Relaxed structures from a DFT study of interstitial Zn in Al7BN8 (Cm)

They can include metastable forms and reference structures, such as a clean host or a free molecule. Learned potentials proposed many of the starting structures, and made any amorphous part.

A periodic cell (Al42B6N48Zn, charge -3, atomic moments summing to 0.4 μB), relaxed in r2SCAN with forces of up to 0.22 eV/Å left:
97
Lattice="9.7657 0 0.0055 4.8829 -9.1373 0.0027 -0.0177 0 -10.5579" pbc="T T T"
N 7.983 -9.113 -10.503
Al 9.87 -9.123 -10.52
Al 14.587 -9.13 -10.522
N 12.838 -6.093 -10.489
Al 4.917 -3.036 -10.546
N 8.014 -3.007 -10.508
Al 9.912 -3.024 -10.501
Al 9.915 -6.085 -10.33
N 8.119 -6.038 -9.982
N 10.446 -7.653 -9.564
Al 12.318 -7.661 -9.562
N 5.5 -7.613 -9.644
Al 2.543 -4.559 -9.596
N 5.492 -4.557 -9.637
N 10.46 -4.507 -9.556
Al 2.493 -1.478 -9.606
N 5.505 -1.531 -9.631
N 10.382 -1.486 -9.61
Al 7.407 -1.442 -9.588
Al 7.379 -7.646 -9.528
Al 7.372 -4.448 -9.463
Al 4.91 -7.63 -7.859
Al 9.819 -7.623 -7.817
N 3.04 -4.643 -7.758
Al 4.939 -4.579 -7.834
Al 9.815 -4.514 -7.803
Al 4.951 -1.509 -7.846
Al 9.773 -1.501 -7.843
N 3.037 -1.396 -7.782
N 7.901 -7.797 -7.712
N 12.781 -7.359 -7.71
N 7.9 -4.374 -7.687
N 7.87 -1.731 -7.737
Al 12.276 -9.13 -7.052
N 10.413 -9.134 -6.97
N 5.543 -6.101 -7
Al 7.389 -6.076 -6.968
N 10.57 -6.066 -7.011
B 12.219 -6.058 -6.973
N 5.652 -3.045 -7.016
N 0.806 -0.002 -7
B 7.329 -9.119 -6.942
B 7.335 -3.053 -6.922
Al 2.461 -3.006 -6.95
N 10.385 -3.004 -6.935
N 7.812 -9.127 -5.383
N 12.739 -6.08 -5.393
N 7.769 -3.05 -5.413
Al 9.711 -9.115 -5.26
Al 4.856 -6.101 -5.281
N 8.054 -6.077 -5.284
Al 9.894 -6.078 -5.257
Al 5.001 -3.02 -5.263
Al 0.066 -0.047 -5.276
N 7.962 -0.013 -5.286
Al 9.652 -3.086 -5.196
N 3.122 -2.992 -5.24
N 5.372 -7.646 -4.401
Al 12.216 -7.644 -4.403
Al 7.269 -7.498 -4.353
N 5.392 -4.566 -4.377
N 10.495 -4.565 -4.412
Al 2.563 -4.522 -4.391
Al 7.337 -1.513 -4.374
N 10.35 -7.622 -4.349
N 10.331 -1.564 -4.329
Al 2.448 -1.527 -4.334
N 5.452 -1.474 -4.349
Al 7.328 -4.743 -4.135
N 8.394 -3.754 -2.891
Al 4.776 -7.742 -2.633
N 7.863 -7.728 -2.608
N 12.655 -7.7 -2.551
Al 9.748 -7.597 -2.578
Al 4.89 -4.587 -2.599
Al 10.058 -4.409 -2.638
Al 9.71 -1.6 -2.573
Al 4.937 -1.523 -2.573
B 6.868 -6.284 -2.538
N 2.981 -4.428 -2.493
N 3.044 -1.678 -2.486
N 7.81 -1.195 -2.517
B 12.156 -9.069 -1.769
N 5.371 -6.219 -1.831
N 10.504 -9.105 -1.726
Al 12.225 -6.082 -1.675
N 10.297 -6.031 -1.65
N 5.551 -3.068 -1.729
B 2.487 -2.989 -1.674
Al 7.388 -2.832 -1.711
N 0.582 -0.055 -1.717
Al 2.428 -0.066 -1.681
N 10.699 -2.977 -1.647
Zn 7.999 -5.409 -1.289
N 12.716 -9.096 -0.227
N 3.055 -3.017 -0.079
Al 4.984 -6.107 -0.01

A periodic cell (Al42B6N48Zn), relaxed in r2SCAN with forces of up to 0.16 eV/Å left:
97
Lattice="9.7657 0 0.0055 4.8829 -9.1373 0.0027 -0.0177 0 -10.5579" pbc="T T T"
Al 4.986 -6.101 -10.484
Al 9.749 -6.102 -10.514
N 12.866 -6.1 -10.451
Al 4.852 -3.056 -10.506
N 7.993 -3.062 -10.513
Al 9.865 -3.056 -10.509
Al 4.989 -0.021 -10.55
N 5.503 -7.674 -9.68
Al 7.355 -7.666 -9.67
Al 12.241 -7.678 -9.688
Al 2.464 -1.475 -9.651
N 10.355 -7.621 -9.623
Al 2.481 -4.575 -9.593
N 5.449 -4.553 -9.578
N 10.365 -4.594 -9.594
Al 7.321 -4.547 -9.628
Al 7.352 -1.569 -9.639
N 5.475 -1.546 -9.623
N 10.35 -1.501 -9.625
N 12.924 -7.854 -7.983
Al 5.013 -7.697 -7.897
Al 9.72 -7.685 -7.867
Al 9.776 -1.528 -7.858
N 7.849 -7.808 -7.817
Al 9.716 -4.547 -7.849
N 7.84 -4.438 -7.795
N 7.902 -1.708 -7.798
Al 4.95 -1.513 -7.848
N 3.025 -1.345 -7.806
Al 5.019 -4.567 -7.715
N 3.077 -4.45 -7.733
Zn 12.086 -6.331 -7.126
N 5.583 -6.2 -7.033
Al 7.419 -6.134 -6.978
N 10.161 -6.115 -7.011
N 5.758 -2.981 -7.021
B 7.327 -3.039 -7.02
N 10.347 -3.044 -6.988
Al 2.368 -2.871 -7.034
N 0.824 -0.057 -6.997
Al 7.367 -0.1 -6.99
B 2.426 -0.006 -7.022
N 5.526 -0.001 -6.984
B 3.509 -4.598 -6.12
N 7.855 -3.046 -5.373
N 2.976 -0.029 -5.381
Al 4.966 -5.978 -5.286
N 3.051 -3.187 -5.303
Al 5.032 -3.181 -5.303
Al 9.721 -3.046 -5.256
Al 4.876 -0.014 -5.264
Al 4.992 -9.129 -5.249
N 12.868 -9.118 -5.243
N 7.93 -6.107 -5.2
Al 9.78 -6.105 -5.217
N 12.793 -5.911 -5.189
N 5.458 -7.575 -4.355
Al 2.49 -1.573 -4.365
N 5.439 -1.555 -4.377
N 10.379 -1.559 -4.354
Al 7.331 -1.501 -4.368
Al 7.328 -7.606 -4.339
N 10.382 -7.632 -4.346
Al 12.271 -7.609 -4.329
Al 7.402 -4.593 -4.301
N 10.29 -4.552 -4.297
N 5.575 -4.573 -4.223
Al 12.12 -4.513 -4.134
Al 4.946 -7.619 -2.571
Al 9.831 -7.614 -2.564
Al 4.942 -1.567 -2.583
Al 9.822 -1.527 -2.579
N 12.795 -7.731 -2.492
N 7.912 -7.501 -2.504
N 7.91 -4.71 -2.451
Al 4.964 -4.562 -2.513
Al 9.786 -4.595 -2.502
N 3.023 -1.685 -2.529
N 7.901 -1.418 -2.535
N 3.025 -4.427 -2.413
N 5.692 -0.022 -1.751
N 5.691 -6.103 -1.689
B 7.326 -6.095 -1.678
N 10.421 -6.107 -1.679
B 2.444 -3.057 -1.663
N 10.573 -3.054 -1.706
N 5.529 -3.042 -1.661
Al 7.365 -3.05 -1.675
N 0.65 -0.015 -1.737
Al 2.489 -0.017 -1.716
B 7.327 -0.038 -1.723
Al 12.26 -6.107 -1.631
N 7.852 -0.049 -0.181
N 7.869 -6.098 -0.09
N 2.966 -3.038 -0.081
N 3.137 -0.017 0
Al 9.753 -0.016 -0.018

A periodic cell (Al105B15N120Zn), relaxed in r2SCAN:
241
Lattice="9.7746 -9.1373 5.2844 -9.7746 -9.1373 -5.2844 4.8652 -9.1373 -10.5552" pbc="T T T"
Al -4.902 -18.266 -15.831
Al 0.087 -19.771 -13.137
N -1.853 -19.583 -13.088
N -1.858 -16.866 -13.068
Al 0.062 -16.758 -13.126
Al -4.832 -16.729 -13.131
Al 0.059 -13.705 -13.122
Al 0.151 -22.827 -13.018
N 0.922 -21.249 -12.316
N 0.656 -18.263 -12.27
B -2.441 -18.242 -12.296
N -4.232 -15.235 -12.255
N 0.814 -15.233 -12.282
Al -2.398 -15.233 -12.247
N 3.01 -21.316 -10.67
N -1.92 -18.306 -10.681
N 2.964 -15.23 -10.652
N -1.921 -12.176 -10.665
Al 0.167 -21.454 -10.601
Al -0.017 -18.305 -10.56
N 3.143 -24.369 -10.536
N 3.112 -18.288 -10.524
Al -4.894 -15.229 -10.54
N -1.767 -15.236 -10.524
Al 0.105 -15.236 -10.53
Al 4.872 -15.232 -10.524
Al -0.028 -12.176 -10.55
N 3.122 -12.177 -10.518
N 0.56 -19.836 -9.667
Al 2.449 -16.8 -9.65
N 5.495 -25.912 -9.621
Al 2.564 -22.869 -9.61
N 5.491 -22.821 -9.62
Al 2.459 -19.791 -9.65
N 5.505 -19.824 -9.621
N 0.575 -16.795 -9.642
N -4.274 -16.734 -9.629
Al -2.394 -16.731 -9.634
N 5.484 -16.747 -9.623
N -4.278 -13.728 -9.625
Al -2.397 -13.737 -9.633
N 0.577 -13.681 -9.637
Al 2.448 -13.665 -9.648
N 5.492 -13.72 -9.606
N 0.582 -10.665 -9.64
Al 2.462 -10.679 -9.647
N 5.49 -10.627 -9.622
N 8.056 -16.993 -7.994
Al 0.067 -19.842 -7.869
Al 4.934 -19.803 -7.852
Al 4.831 -16.815 -7.872
Al 0.065 -16.749 -7.852
Al 0.059 -13.718 -7.851
Al 4.832 -13.66 -7.866
Al 0.055 -10.627 -7.858
Al 4.883 -10.632 -7.867
N 3.068 -22.971 -7.759
Al 4.968 -22.858 -7.831
N 7.918 -22.743 -7.784
N 7.918 -20.013 -7.776
Al 9.839 -19.836 -7.836
N 3.014 -19.688 -7.802
N 2.947 -16.925 -7.805
N -1.852 -16.637 -7.794
N -1.856 -13.829 -7.791
Al -4.807 -13.691 -7.843
N 2.945 -13.535 -7.803
N -6.724 -10.782 -7.791
N 2.989 -10.758 -7.802
Al -4.809 -10.668 -7.849
N -1.858 -10.515 -7.794
N 3.03 -7.479 -7.792
N 7.978 -13.554 -7.749
Zn 7.212 -15.456 -7.14
N 0.659 -21.319 -6.954
Al 2.501 -21.327 -6.959
N 5.7 -21.326 -7
B 7.338 -21.334 -6.997
N 10.43 -21.34 -6.972
Al 7.374 -18.381 -6.998
N 0.791 -18.301 -7.018
B 2.413 -18.284 -7.013
N 5.525 -18.284 -6.994
N 10.631 -18.324 -7
N 10.475 -15.328 -7.043
N -4.067 -15.225 -7
B -2.434 -15.225 -6.986
N 0.652 -15.232 -6.998
Al 2.502 -15.231 -6.977
N 5.275 -15.234 -7.024
B -7.306 -12.18 -6.987
N -4.227 -12.177 -6.979
Al -2.387 -12.177 -6.978
N 0.778 -12.166 -7.012
B 2.394 -12.178 -7.008
N 5.454 -12.151 -6.998
Al 7.248 -11.979 -7.045
N -4.063 -9.124 -7.014
B -2.434 -9.127 -6.991
N 0.641 -9.116 -6.992
Al 2.478 -9.115 -6.973
N 5.69 -9.129 -7.012
B 8.405 -13.706 -6.141
N 2.969 -18.269 -5.391
N 12.755 -18.274 -5.381
N -1.892 -15.223 -5.405
N -6.775 -12.169 -5.388
N 2.938 -12.183 -5.397
N -1.909 -9.126 -5.393
N 2.982 -6.093 -5.375
Al 0.127 -18.294 -5.256
Al 4.875 -18.259 -5.272
N 8.007 -18.226 -5.261
Al 9.896 -18.239 -5.261
Al 0.001 -15.227 -5.279
Al 9.86 -15.107 -5.297
N 7.945 -12.313 -5.319
Al -4.87 -12.189 -5.251
N -1.762 -12.175 -5.25
Al 0.108 -12.173 -5.252
Al 4.821 -12.175 -5.271
N -6.621 -9.119 -5.258
Al -4.746 -9.129 -5.255
Al -0.01 -9.124 -5.273
N 3.143 -21.318 -5.233
Al 5.02 -21.313 -5.239
N 3.038 -15.224 -5.213
Al 4.888 -15.223 -5.229
N 7.928 -15.036 -5.202
N 3.133 -9.136 -5.25
Al 5.01 -9.136 -5.25
N -1.743 -6.09 -5.23
Al 0.137 -6.091 -5.23
Al 2.504 -19.826 -4.354
Al 7.38 -19.738 -4.356
Al -2.347 -16.791 -4.388
N 0.589 -16.739 -4.356
Al 2.458 -16.731 -4.351
N 5.505 -16.743 -4.361
N 10.378 -16.688 -4.365
Al 12.257 -16.71 -4.358
Al -2.384 -13.675 -4.357
N 0.584 -13.721 -4.351
N -4.263 -10.672 -4.357
Al -2.38 -10.684 -4.359
N 5.503 -10.702 -4.364
Al 7.381 -10.715 -4.369
Al -7.267 -10.603 -4.387
N 0.609 -10.626 -4.364
Al 2.48 -10.626 -4.37
Al -7.268 -7.64 -4.36
N 0.625 -19.824 -4.338
N 5.498 -19.753 -4.346
Al 7.394 -16.732 -4.342
N -4.264 -13.68 -4.312
Al 2.449 -13.726 -4.344
N 5.411 -13.673 -4.324
N -4.265 -7.584 -4.349
Al -2.383 -7.58 -4.346
N 0.618 -7.641 -4.339
Al 2.501 -7.645 -4.345
N 0.62 -4.543 -4.332
Al 2.505 -4.534 -4.343
N 10.504 -13.713 -4.246
Al 7.241 -13.638 -4.156
Al 0.084 -16.777 -2.574
Al 4.961 -16.735 -2.576
Al 9.851 -16.737 -2.581
Al 0.076 -13.694 -2.569
Al 0.096 -10.663 -2.582
Al 4.96 -10.66 -2.58
Al 0.089 -7.602 -2.559
Al 4.97 -7.626 -2.563
Al 0.087 -4.584 -2.555
N -1.811 -16.909 -2.533
N 7.929 -16.856 -2.507
N 3.044 -16.626 -2.518
N 3.011 -13.835 -2.501
Al 4.899 -13.721 -2.533
Al 9.874 -13.693 -2.535
N -1.823 -13.588 -2.519
N -1.799 -10.76 -2.528
N 7.92 -10.82 -2.535
N 3.045 -10.553 -2.54
N 3.052 -7.734 -2.504
N -1.831 -7.484 -2.505
N -1.832 -4.699 -2.502
N 3.05 -4.44 -2.494
N 7.929 -13.557 -2.436
N 0.68 -18.278 -1.701
Al 2.516 -18.27 -1.697
Al -2.342 -15.262 -1.72
N 0.83 -15.236 -1.732
B 2.449 -15.23 -1.708
N 5.545 -15.225 -1.701
Al 7.388 -15.234 -1.659
N 10.6 -15.228 -1.698
B 12.236 -15.221 -1.692
N 0.669 -12.179 -1.712
Al 2.501 -12.18 -1.692
N 5.701 -12.194 -1.718
B 7.343 -12.195 -1.671
B -2.38 -12.147 -1.723
B 2.473 -9.156 -1.714
N 5.556 -9.155 -1.726
Al 7.394 -9.154 -1.706
Al -2.368 -9.136 -1.701
N 0.837 -9.141 -1.729
B -2.42 -6.094 -1.704
N 0.674 -6.092 -1.685
Al 2.518 -6.085 -1.669
Al -2.371 -3.052 -1.693
N 0.837 -3.046 -1.716
N 3.004 -9.18 -0.179
N 2.988 -15.23 -0.109
N 7.867 -12.18 -0.089
Al 0.148 -15.232 0.027
Al 4.886 -15.23 0.019
Al 0.026 -12.178 0.009
N 3.146 -12.196 0.031
Al 5.02 -12.188 0.043
Al 9.772 -12.181 0.037
Al 0.127 -9.154 0.025
N 8.033 -9.165 0.017
Al 4.906 -9.149 -0.007
Al 0.136 -3.04 0.035
N 3.143 -6.087 0.082
Al 5.038 -6.089 0.062
Al 2.506 -13.68 0.928
N 5.509 -13.736 0.938
Al 7.391 -13.738 0.943
Al 2.518 -10.704 0.922
N 5.503 -10.642 0.939
Al 7.387 -10.63 0.938
Al 2.509 -7.665 0.85
N 5.567 -7.66 0.877
Al 2.513 -4.562 0.939
Al 5.049 -7.698 2.65
Al 9.867 -10.652 2.72
N 7.956 -10.552 2.774
B 7.37 -9.165 3.572

A periodic cell (Al42B6N48Zn, charge -2), relaxed in r2SCAN with forces of up to 0.23 eV/Å left:
97
Lattice="9.7657 0 0.0055 4.8829 -9.1373 0.0027 -0.0177 0 -10.5579" pbc="T T T"
Al 4.966 -6.087 -10.481
Al 9.738 -6.108 -10.518
Al 4.845 -3.054 -10.509
N 7.974 -3.054 -10.498
Al 9.846 -3.072 -10.51
N 12.847 -6.11 -10.435
N 5.498 -7.668 -9.698
Al 7.356 -7.662 -9.735
Al 12.241 -7.689 -9.681
Al 2.467 -1.482 -9.72
N 10.357 -7.628 -9.623
Al 2.472 -4.585 -9.567
N 10.355 -4.604 -9.582
N 5.44 -4.547 -9.56
Al 7.311 -4.535 -9.599
Al 7.351 -1.557 -9.635
N 5.477 -1.539 -9.623
N 10.348 -1.509 -9.647
N 12.917 -7.851 -7.974
N 7.845 -7.793 -7.895
Al 5.011 -7.7 -7.913
Al 9.712 -7.694 -7.869
Al 9.779 -1.533 -7.877
N 3.021 -1.365 -7.89
Al 9.715 -4.548 -7.837
N 7.84 -4.437 -7.769
N 7.904 -1.707 -7.796
Al 4.942 -1.507 -7.849
Al 5.01 -4.57 -7.694
N 3.066 -4.454 -7.72
Zn 12.087 -6.331 -7.097
B 2.437 -0.012 -7.095
N 5.585 -6.21 -7.035
Al 7.424 -6.166 -6.964
N 10.155 -6.12 -7.008
N 5.76 -2.978 -7.017
B 7.331 -3.043 -7.001
N 10.356 -3.04 -6.99
Al 2.383 -2.845 -7.014
N 0.803 -0.063 -7.042
Al 7.362 -0.101 -6.975
N 5.521 -0.003 -6.967
B 3.518 -4.591 -6.11
N 2.948 -0.031 -5.62
N 7.872 -3.053 -5.369
Al 5.022 -9.126 -5.261
Al 4.988 -5.993 -5.275
N 3.071 -3.182 -5.303
Al 5.029 -3.178 -5.294
N 12.883 -9.119 -5.239
N 7.928 -6.153 -5.176
Al 9.777 -6.11 -5.208
N 12.808 -5.911 -5.176
Al 9.748 -3.032 -5.247
Al 4.815 -0.016 -5.22
N 5.481 -7.582 -4.353
N 10.401 -7.619 -4.353
N 5.457 -1.573 -4.382
Al 7.339 -1.503 -4.357
N 10.405 -1.547 -4.356
Al 7.398 -7.736 -4.256
Al 12.28 -7.611 -4.313
Al 7.403 -4.615 -4.29
N 10.295 -4.552 -4.297
N 5.576 -4.576 -4.218
Al 2.547 -1.354 -4.242
Al 12.132 -4.481 -4.128
Al 9.74 -7.668 -2.588
Al 4.986 -7.609 -2.566
Al 4.854 -1.514 -2.603
Al 9.86 -1.536 -2.575
N 12.817 -7.749 -2.481
Al 9.774 -4.616 -2.498
Al 4.947 -4.543 -2.507
N 7.925 -1.406 -2.529
N 7.857 -7.277 -2.393
N 7.903 -4.635 -2.446
N 3.017 -4.505 -2.402
N 2.969 -1.899 -2.424
Al 2.566 -0.005 -1.915
N 0.685 -0.015 -1.751
N 5.662 -6.058 -1.667
N 10.404 -6.143 -1.685
B 7.325 -6.026 -1.657
N 10.546 -3.099 -1.689
N 5.511 -3.008 -1.668
Al 7.349 -3.008 -1.673
N 5.726 -0.021 -1.738
B 7.347 -0.031 -1.73
Al 12.245 -6.148 -1.629
B 2.445 -3.13 -1.642
N 7.875 -0.049 -0.171
N 7.863 -6.046 -0.051
N 2.964 -3.087 -0.053
Al 0.013 -0.017 -0.051
N 3.135 -0.017 -0.083
Al 4.998 -0.021 -0.009

A periodic cell (Al105B15N120Zn, charge -2), relaxed in r2SCAN with forces of up to 0.12 eV/Å left:
241
Lattice="9.7746 -9.1373 5.2844 -9.7746 -9.1373 -5.2844 4.8652 -9.1373 -10.5552" pbc="T T T"
Al 0.042 -22.856 -13.136
Al 0.055 -19.78 -13.135
N -1.856 -19.685 -13.096
N -1.878 -16.873 -13.102
Al 0.037 -16.751 -13.134
Al -4.842 -16.74 -13.14
Al 0.038 -13.688 -13.127
N 0.785 -21.314 -12.279
B -2.451 -18.263 -12.278
N 0.631 -18.263 -12.269
N -4.254 -15.224 -12.29
Al -2.403 -15.2 -12.29
N 0.831 -15.232 -12.315
N -1.995 -12.182 -10.843
N -1.953 -18.254 -10.73
N 3.011 -15.247 -10.697
N 2.939 -21.285 -10.621
Al -0.06 -18.236 -10.554
Al -4.94 -15.222 -10.575
N -1.702 -15.217 -10.621
Al 0.142 -15.228 -10.559
N 3.102 -24.365 -10.512
Al 0.09 -21.304 -10.527
Al 4.843 -21.304 -10.535
N 3.105 -18.262 -10.525
Al -0.132 -12.245 -10.492
N 3.148 -12.176 -10.535
Al 4.854 -9.153 -10.535
Al -2.487 -16.629 -9.681
N -4.366 -13.704 -9.689
N 0.731 -13.721 -9.7
Al 2.554 -13.693 -9.677
N 5.469 -25.916 -9.637
Al 2.463 -22.867 -9.631
N 5.464 -22.815 -9.647
N 5.471 -19.807 -9.639
N 0.559 -19.746 -9.63
Al 2.444 -19.732 -9.626
N 0.617 -16.764 -9.627
Al 2.482 -16.764 -9.642
N 5.475 -16.729 -9.623
N 5.485 -13.734 -9.635
N 0.572 -10.705 -9.634
Al 2.447 -10.721 -9.628
N 5.505 -10.644 -9.637
Al -2.45 -13.879 -9.493
N -1.413 -12.775 -8.357
Al 0.195 -13.542 -7.952
Al 4.929 -22.849 -7.865
N 7.899 -22.723 -7.858
Al 4.927 -19.769 -7.868
N -1.872 -16.884 -7.935
Al 0.009 -16.739 -7.867
B -2.888 -15.389 -7.873
Al -4.873 -13.699 -7.913
Al 4.946 -13.701 -7.854
Al -4.812 -10.668 -7.865
Al -0.034 -10.702 -7.872
Al 4.956 -10.678 -7.871
N 3.008 -22.963 -7.797
N 7.904 -19.88 -7.846
Al 0.039 -19.792 -7.846
Al 9.813 -19.819 -7.833
N 3.007 -19.642 -7.797
N 3.003 -16.847 -7.783
Al 4.929 -16.754 -7.846
Al 9.824 -16.748 -7.844
N 7.908 -16.622 -7.788
N 7.91 -13.831 -7.797
N 3.035 -13.598 -7.797
N -6.733 -10.781 -7.808
N 3.054 -10.786 -7.802
N 3.01 -7.491 -7.795
N -1.923 -10.311 -7.733
N 5.648 -21.303 -7.063
N -4.375 -15.336 -7.132
N 0.64 -21.309 -6.998
Al 2.482 -21.305 -6.987
B 7.311 -21.306 -7.007
N 10.39 -21.327 -6.955
N 0.807 -18.255 -7.001
B 2.436 -18.265 -6.986
N 5.525 -18.265 -6.994
Al 7.371 -18.283 -6.971
N 10.566 -18.281 -6.991
Al 2.434 -15.207 -6.973
N 5.695 -15.228 -7.007
B 7.326 -15.235 -6.989
N 10.421 -15.228 -6.993
B -7.328 -12.194 -7.022
N -4.214 -12.207 -7.017
N 5.541 -12.188 -6.997
Al 7.38 -12.178 -6.983
N 0.921 -12.123 -6.965
B 2.476 -12.129 -6.964
Al -2.37 -12.004 -7.022
N 0.619 -9.155 -7.018
Al 2.457 -9.154 -7.004
N -4.109 -9.108 -7.005
B -2.455 -9.074 -7.012
N 5.685 -9.146 -7.041
N 0.517 -15.161 -6.94
Zn -1.821 -14.677 -6.486
N 2.998 -18.279 -5.399
N 7.849 -15.228 -5.398
N -6.78 -12.193 -5.41
N 3.028 -12.164 -5.382
N -1.925 -9.1 -5.363
N 2.934 -6.088 -5.413
N 3.115 -21.299 -5.271
Al 5.017 -21.304 -5.288
Al 4.897 -18.288 -5.268
N 12.729 -18.301 -5.344
N 3.104 -15.222 -5.25
Al 4.995 -15.229 -5.257
Al 9.749 -15.233 -5.274
Al -4.877 -12.197 -5.297
N -1.74 -12.189 -5.252
Al 4.904 -12.177 -5.273
N 3.09 -9.159 -5.282
Al 4.97 -9.169 -5.301
N -6.637 -9.139 -5.253
Al -4.763 -9.129 -5.252
Al -0.03 -9.133 -5.295
Al 0.111 -6.081 -5.261
Al 0.121 -18.27 -5.245
N 7.988 -18.294 -5.235
Al 9.864 -18.297 -5.239
Al 0.157 -12.172 -5.248
N 7.989 -12.171 -5.245
Al 0.163 -15.226 -5.055
N -1.634 -15.195 -4.633
N 0.604 -19.822 -4.351
Al 2.49 -19.824 -4.366
N 5.502 -19.78 -4.35
Al 7.364 -16.793 -4.354
N 10.358 -16.731 -4.357
N -4.262 -13.697 -4.367
Al 7.369 -13.671 -4.358
N 10.354 -13.724 -4.356
N -4.268 -10.692 -4.366
Al -2.385 -10.665 -4.358
N 5.49 -10.68 -4.354
Al 7.369 -10.651 -4.363
Al -7.261 -10.639 -4.375
Al 2.477 -10.629 -4.366
Al 2.456 -7.66 -4.407
Al -7.288 -7.649 -4.373
N -4.283 -7.58 -4.354
Al -2.4 -7.561 -4.353
N 0.584 -7.636 -4.377
N 5.385 -7.633 -4.425
N 0.603 -4.536 -4.365
Al 2.487 -4.518 -4.383
Al 7.404 -19.863 -4.341
N 0.701 -16.796 -4.298
N 5.474 -16.77 -4.347
Al 2.552 -16.746 -4.343
Al 12.239 -16.731 -4.349
N 0.711 -13.65 -4.29
Al 2.559 -13.699 -4.339
N 5.484 -13.687 -4.347
N 0.596 -10.617 -4.347
Al -2.379 -16.817 -4.227
Al -2.391 -13.59 -4.173
Al 4.819 -7.732 -2.655
Al 9.813 -16.766 -2.577
Al 4.953 -16.725 -2.558
Al 4.959 -13.713 -2.559
Al 9.825 -13.687 -2.575
Al 0.055 -10.665 -2.57
Al 4.935 -10.672 -2.581
N 2.94 -7.805 -2.553
Al 0.077 -7.6 -2.59
Al 0.079 -4.579 -2.581
Al 0.071 -16.784 -2.547
N 7.902 -16.799 -2.517
N 3.046 -16.62 -2.498
N 3.052 -13.828 -2.497
Al 0.071 -13.672 -2.546
N 7.911 -13.569 -2.514
N -1.857 -10.762 -2.506
N 7.898 -10.828 -2.497
N 3.018 -10.548 -2.532
N -1.838 -7.479 -2.522
N -1.838 -4.688 -2.517
N 2.998 -4.415 -2.528
N -1.85 -16.954 -2.407
N -1.852 -13.484 -2.38
N 0.664 -18.292 -1.69
Al 2.506 -18.28 -1.694
Al -2.375 -15.231 -1.691
N 0.808 -15.228 -1.73
B 2.458 -15.231 -1.708
N 5.538 -15.216 -1.696
Al 7.375 -15.195 -1.687
N 10.566 -15.225 -1.739
B 12.194 -15.227 -1.71
B -2.429 -12.174 -1.658
N 0.653 -12.163 -1.688
Al 2.491 -12.178 -1.698
N 5.698 -12.186 -1.726
B 7.339 -12.176 -1.725
N 5.502 -9.165 -1.715
Al 7.344 -9.197 -1.685
Al -2.392 -9.114 -1.699
N 0.79 -9.139 -1.73
B 2.413 -9.132 -1.739
B -2.415 -6.093 -1.734
N 0.681 -6.092 -1.728
Al 2.53 -6.104 -1.721
Al -2.411 -3.054 -1.684
N 0.823 -3.045 -1.737
N 2.969 -15.229 -0.125
N 7.861 -12.174 -0.106
N 2.968 -9.126 -0.13
Al 0.114 -15.229 0.029
Al 4.873 -15.219 0.017
N 8.01 -15.207 0.037
N 3.131 -12.171 0.018
Al 5.008 -12.175 0.034
Al 9.758 -12.176 0.009
Al 0.113 -9.13 0.024
Al 4.871 -9.137 0.007
Al 0.026 -6.1 -0.013
N 3.123 -6.098 0.029
Al 5.003 -6.117 -0.009
Al 0.145 -3.043 0.018
N 8.011 -9.118 0.051
Al 2.483 -13.666 0.896
N 5.497 -13.721 0.929
Al 7.376 -13.722 0.931
Al 2.488 -10.675 0.901
N 5.499 -10.63 0.934
Al 7.378 -10.627 0.94
Al 2.489 -7.586 0.922
N 5.514 -7.64 0.928
Al 2.5 -4.602 0.911
Al 9.838 -10.655 2.715
N 7.925 -10.553 2.78
B 7.348 -9.141 3.615
